crystal & symmetry & theory & alloy formation enthalpy from the P21/c parent compounds FeSbSe and FeSbS [meV/atom] \\
\hline
Fe4Sb4SeS3 & P1 & HSE & 7.862 \\